First-principles data

Ru-99 Moessbauer spectrometry of RuCo₃Sb₈ [P2/m, no. 10] was studied in DFT (r2SCAN), where its isomeric shift of ruthenium referred to Ru metal equals -0.55 mm/s, its electric quadrupole interaction parameter eQV_zz for ruthenium equals 1.28 mm/s, its principal component of the electric field gradient at the ruthenium site equals 16.6 ×10²¹ V/m² and its ruthenium electric field gradient (EFG) asymmetry parameter equals 0.68.
Within DFT (r2SCAN), Ga₄YLa [I4̄m2, no. 119] is found to have a La 5d orbital occupancy per atom of 2.1, a centroid of the occupied La 5d PDOS (E_F = 0) of -1.90 eV, a La 4f orbital occupancy per atom of 0.1, a centroid of the occupied La 4f PDOS (E_F = 0) of -1.46 eV, an Y 4d orbital occupancy per atom of 1.9 and a centroid of the occupied Y 4d PDOS (E_F = 0) of -1.74 eV.
Within r2SCAN+rVV10, C₄H₁₀CuN₂O₄ [C2/m, no. 12] is found to have a size of the Cu NMR quadrupolar coupling C_Q of 43.1 MHz and a maximum copper nuclear quadrupole resonance (NQR) frequency of 23.9 MHz.
Within DFT (r2SCAN), Rh₂NiNb₂ [C2/m, no. 12] is found to have a plasma frequency of 4.39 eV, a v_F,rms of 3.59 ×10⁵ m/s, a figure of merit ρ_0λ of 9.99 ×10⁻¹⁶ Ω m², a smallest intraband plasma frequency of 4.10 eV, an ω_p,max of 4.65 eV and an electrical resistivity times electron mean free path (ρ·λ) for transport along the best axis of 8.89 ×10⁻¹⁶ Ω m².